First-principles data

LDA gives the (010) surface of AuSe [C2/m] (3.7 Å film) a density of electronic states g(E) within roughly 0.2 eV on either side of the Fermi level of 0.206 states/eV per atom.
PW91 gives the (100) surface of TiVO4 [Cmmm] (13.0 Å film) a density of electronic states g(E) within roughly 0.2 eV on either side of the Fermi level of 0.259 states/eV per atom, a spin polarisation of the electronic states near the Fermi level of 99.88 % and a largest local spin magnetic moment μ_spin of 0.972 Bohr magnetons.